First-principles data

crystal	space group	case	functional	remark	result
4H-SiC	-	missing silicon atom neighboring carbon-site fluorine (v_Si–F_C), 4H polytype, charge +1, spin 1, on the hexagonal site of Si and the quasi-cubic site of C, about Cs symmetry, nucleus: F with 2 Si at 1.88 Å, part of the defect, 3.27 Å from the atom with the most spin	DFT-HSE06	rough, as it's sensitive to the k-mesh; in a test radical the isotropic part was over 25% off the all-electron value	¹⁹F principal hyperfine coupling constant (smallest in magnitude) -17.1 MHz; ¹⁹F hyperfine A-tensor eigenvalue with the second-largest absolute value -17.9 MHz; principal fluorine-19 hyperfine coupling of greatest magnitude -20.4 MHz; core spin-polarization component of the ¹⁹F isotropic HFCC -1.20 MHz
amorphous Al2O3 with 7.2 OH per nm²	-	reaction O-H* + MoO2Cl2 → O-MoO2Cl* + HCl at a full inhibitor layer of 1-octanethiol (bound by OctSH + OH* → C8H17S* + H2O; 4.5 per nm²), less one molecule per cell,, 1.11 nm² cell, gas at 10 Pa	transition-state theory on optB88-vdW//r2SCAN+rVV10	not checked against measurements; one patch of a glass that a learned potential made; the slab has a lower form; with estimated vibrations	log10 of the first-order rate constant for reaction of the adsorbed species, in s⁻¹, at 400 °C 7.6
ordered Hf0.5Zr0.5O2	No. 7	missing oxygen atom neighboring oxygen-site nitrogen (v_O–N_O), ordered alloy, lowest-energy configuration for each charge state	DFT-r2SCAN	not checked against measurements	relaxation volume of the defect with charge 0 0.4 Å3
C2 adsorbed on Al/Rh-terminated RhAl(110)	-	-	rev-vdW-DF2	-	nearest surface Rh distance from adsorbate C 2.02 Å; nearest surface Al distance from adsorbate C 2.16 Å; r(C–C) within the adsorbate 1.29 Å